Calculated properties

YAgAu3In (space group No. 160); PBEsol (remark: doubtful: it includes the strain energy of another functional's geometry); E_mix (ref. YAg4In and YAu4In, both F-43m): -22.04 meV per atom